Calculated properties

rev-vdW-DF2 run on the reaction Co(iPr-dad)2* → Co(iPr-dad)* + iPr-dad* on Co/Si-terminated CoSi(100) precovered with 20.5 Co per nm², 1.56 nm² cell, iPr-dad: 1,4-diisopropyl-1,4-diazabutadiene (remark: this method missed its lab check on clean surfaces' barriers; the barrier may be far too high, as the path may not begin at the reactant's lowest pose; the surface itself rearranges; DFT didn't follow the whole path) finished: activation barrier relative to the adsorbed reactant = 3.01 eV, transition-state energy relative to the gas-phase reactant = -1.56 eV
PBEsol ΔSCF on r²SCAN+rVV10 geometries run on adsorbate-free Mo (110) facet, C atom (in CH3Zn; bonded to 3 H and Zn) of reacted ZnMe2 (split into CH3Zn (on Mo) and CH3 (on Mo)), coverage 0.89 per nm² (remark: its lab check passed, but had no case like this; other products may be lower; a charge-transfer final state, so the main line may lie higher) finished: C 1s core-level binding energy relative to EF (calibrated against one experimental peak) = 283.02 eV
r²SCAN ΔSCF run on 4H-carborundum, S–S complex (SC–SC), 4H polytype, charge 0, on the C site with 4 Si at 1.89 Å and the C site with 4 Si at 1.88 to 1.90 Å, atom: S with 4 Si at 2.12 to 2.43 Å, part of the defect (remark: such values missed their lab check, which had only other elements) finished: S 2p binding energy minus that of sulfur substituting for carbon in charge state +2 = -1.52 eV, initial-state S 2p binding-energy shift with respect to the S_C defect with charge +2 = -1.37 eV, final-state screening term in ΔEB(S 2p) relative to S_C(q = +2) = -0.15 eV
r²SCAN run on orthorhombic zirconium disilicide (ZrSi2) (Cmcm), Ta diffusion by exchange with a vacancy, on Zr's site, paired with a vacancy of Zr, axes c < a < b finished: QTAIM charge of Ta in the ground-state configuration = 1.04 e, local magnetic moment on Ta in the most stable configuration = 0 μB, ΔV_rel (ground state) = -15.0 Å³, shortest Ta–Si interatomic distance in the most stable configuration = 2.62 Å